[PBEsol] ZrTiVO (Immm): average distance between V and its 2 nearest neighbours = 2.021 Å